An O atom (bonded to 1 In and 2 Zn at 1.87 to 2.05 Å) in low-density amorphous structure of InGaZnO4 at 4.75 grams per cubic centimetre (defect-free, melt-quenched sample 2) was studied in LAK on r2SCAN geometries (remark: such values missed their lab check; a learned potential made the glass), where its NQCC C_Q for ¹⁷O equals 5.73 MHz.